DFT results

At the r2SCAN+rVV10 level, the (010) surface of Er6CoBr10 (P-1) (ending in Br over Br and Er) shows a surface energy γ of 0.21 J/m2.
According to r²SCAN, a (1 0 0)-oriented surface of spinel MgIn2O4 (terminated by half a layer of Mg, with In2O4 beneath) has a surface energy γ of 1.24 J/m2.
According to r²SCAN, a (0 0 1)-oriented surface of Cu3Si (I4/mmm) (terminated by half a layer of CuSi, with 2 Cu beneath) has a surface energy γ of 1.66 J/m2.
At the r²SCAN level, a (1 0 0)-oriented surface of Mn3Pd7 (C2/m) (Pd-terminated, with Mn beneath) shows a surface energy γ of 1.70 J/m2.
According to r2SCAN+rVV10, a (10-10)-oriented surface of La2PdSb2 (P63mc) (terminated by La (out of La2Sb), with half a layer of Pd2Sb2, LaSb (out of La2Sb) and La2Sb beneath) has a surface energy γ of 1.21 J/m2.
According to r²SCAN, a (0 1 0)-oriented surface of Ba3P14 (P21/c) (terminated by half a layer of Ba, with P beneath) has a surface energy γ of 0.40 J/m2.
According to r²SCAN, a (10-10)-oriented surface of Zr6FeZn2 (P-62m) (Zr-terminated, with Zn beneath) has a surface energy γ of 1.60 J/m2.
According to r²SCAN, a (0 0 1)-oriented surface of BaMn2Ge2 (I4/mmm) (terminated by half a layer of Ba, with Ge beneath) has a surface energy γ of 0.83 J/m2.
According to r²SCAN, a (1 1 -2)-oriented surface of Ba2Cd(BO3)2 (C2/m) (O-terminated, with O and Ba beneath) has a surface energy γ of 0.60 J/m2.
At the r2SCAN+U level, a (0 0 1)-oriented surface of ZnInVF6 (C2) (terminated by half a layer of In, with 3 F beneath) shows a surface energy γ of 0.07 J/m2.
At the r2SCAN+rVV10 level, a (1 0 0)-oriented surface of ZnBeTe2 (Pmn21) (ZnBeTe2-terminated, with ZnBeTe2 beneath) shows a surface energy γ of 0.48 J/m2.
At the r²SCAN level, a (1 0 1)-oriented surface of Ti3Cu4 (I4/mmm) (terminated by half a layer of Ti, with Cu and Ti beneath) shows a surface energy γ of 2.31 J/m2.